Crystal; Symmetry; System; Functional; Remark; Defect formation energy [eV]
epsilon-Ag3Sn; Pmmn; neutral Sn-on-Ag antisite (site 1 of 2), 32-atom cell, Ag-rich; DFT (PBE); doubtful; 0.72
Mg4GeSiO8; #156; neutral silicon-on-magnesium antisite defect (site 1 of 2), 28-atom cell, from the pure elements; MACE-MPA-0+D3(BJ) (machine-learned potential); -; 4.68
Ge3Si; #187; neutral silicon vacancy defect, 32-atom cell, Ge-rich; LAK; -; 2.96
YLaCl6; #174; neutral oxygen at an interstitial site, 24-atom cell, from the pure elements; MACE-MPA-0+D3(BJ) (machine-learned potential); -; 0.27
Pd5La; #191; neutral lanthanum vacancy defect, 36-atom cell, Pd-rich; PET-OMat-S (machine-learned potential); -; 2.14
Sn2CdMgO6; #146; neutral tin vacancy defect (site 2 of 2), 40-atom cell, from the pure elements; DFT (PBEsol); -; 10.94
Ga4As3P; #215; neutral arsenic-on-phosphorus antisite defect, 32-atom cell, from the pure elements; PW91; -; 0.09
Sn4SSeTe2; #10; neutral sulfur vacancy defect, under -1.5% of biaxial strain in the (001) plane (on the ordered crystal's own axes), 32-atom cell, from the pure elements; r2SCAN meta-GGA; doubtful: it includes the strain energy of another functional's geometry; 2.16
Cd2MgZnS3Te; Pm; neutral Cd vacancy (next to 3 S and 1 Te), 32-atom cell, from the pure elements; r2SCAN+D4; doubtful: it includes the strain energy of another functional's geometry; 3.84
CuAl6; C2/m; neutral B interstitial, 35-atom cell, Al-rich; DFT (PBE); doubtful: it includes the strain energy of another functional's geometry; 1.23
GeSi2C2Sn; P3m1; neutral Si-on-Ge antisite (site 2 of 2), 36-atom cell, from the pure elements; DFT (PBE); -; -0.30
SnGe; #164; neutral germanium vacancy defect (next to 1 Ge and 3 Sn), 32-atom cell, Ge-rich; SCAN; doubtful: it includes the strain energy of another functional's geometry; 1.68